Simulation summary

Ca3La2Ge5 in Cmcm
functional: DFT (r2SCAN)
net magnetic moment: 0.00 μB/atom

Ti3In2Pb in Pmma
functional: DFT (r2SCAN)
net magnetic moment: 0.00 μB/atom

NiPt3Si2 in P-4m2
functional: DFT (r2SCAN)
net magnetic moment: 0.00 μB/atom

Sr7Bi2Sn23O32 in P1
functional: DFT (r2SCAN)
net magnetic moment: 0.00 μB/atom

LiY7Cu16O32 in P2
functional: hybrid DFT (HSE06)
remark: the magnetic order is undecided
net magnetic moment: 0.11 μB/atom

Ga2Al2Si11C11O6 in P3m1
functional: r²SCAN+rVV10
net magnetic moment: 0.00 μB/atom

rubidium tetrachloroaurate(III) in C2/c
functional: r²SCAN+rVV10
net magnetic moment: 0.00 μB/atom

Mo6Ni16As7 in Fm-3m
functional: DFT (r2SCAN)
net magnetic moment: 0.00 μB/atom

CuTc2O8 in P-1
functional: r²SCAN+U+rVV10
net magnetic moment: 0.00 μB/atom

Ta7N9 in Immm
functional: DFT (r2SCAN)
net magnetic moment: 0.00 μB/atom

NbV3O10 in P-4m2
functional: r²SCAN+rVV10
net magnetic moment: 0.00 μB/atom

LiMo2Ga3 in P4132
functional: DFT (r2SCAN)
net magnetic moment: 0.00 μB/atom

Mg4HfPd4Al in Cmmm
functional: DFT (r2SCAN)
net magnetic moment: 0.00 μB/atom

SrZr2N3 in P6_3/mmc
functional: DFT (r2SCAN)
net magnetic moment: 0.00 μB/atom

RbAu in Cmcm
functional: HSE06+D3
net magnetic moment: 0.00 μB/atom

W2NiPt3 in Pm
functional: DFT (r2SCAN)
net magnetic moment: 0.00 μB/atom

Mg2CdB30C6N24 in P-3
functional: DFT (r2SCAN)
net magnetic moment: 0.00 μB/atom

TiTa3Os4Ir4Zn3Al in P-43m
functional: DFT (r2SCAN)
net magnetic moment: 0.00 μB/atom

Ba3Cu2Ge2O3 in I4/mmm
functional: r²SCAN+rVV10
net magnetic moment: 0.00 μB/atom

Fe2TcIn in P4/nmm
functional: DFT (r2SCAN)
remark: the magnetic order is undecided
net magnetic moment: 1.18 μB/atom

AgMoO3 in R-3c
functional: DFT (r2SCAN)
net magnetic moment: 0.04 μB/atom

Bi2Re2O9 in Pbcn
functional: DFT (r2SCAN)
net magnetic moment: 0.00 μB/atom

Mg3In2Cl8 in P63mc
functional: r²SCAN+rVV10
net magnetic moment: 0.00 μB/atom

Ta4Co8Ga3Al in I4/mmm
functional: DFT (r2SCAN)
net magnetic moment: 0.50 μB/atom